compound & space group & theory & cell volume per atom [Å³ per atom] \\
\hline
Ba$_{3}$CuZn$_{3}$ & C2/m & r2SCAN & 31 \\